According to DFT-HSE06, a Ga vacancy near the interface of SiO2 on the polar faces of Al0.25Ga0.75N (0.8 Å into the Al0.25Ga0.75N from interface 1, the metal face, (0001), of Al0.25Ga0.75N against SiO2, at a site bonded to 3 N + 1 O) (remark: one site in one model; includes a wider rearrangement of the stack; this method missed its lab check) has a position of the vertical +2 → +1 level above the top of the valence band of Al0.25Ga0.75N of 3.44 eV, an E_rel (q: +2 → +1, after the vertical transition) of 1.47 eV, a position of the vertical +1 → +2 level above the top of the valence band of Al0.25Ga0.75N of 0.62 eV, an E_rel (q: +1 → +2, after the vertical transition) of 1.36 eV and a mass-weighted atomic displacement on charge capture or emission, ΔQ (+2/+1) of 3.3 amu^½ Å.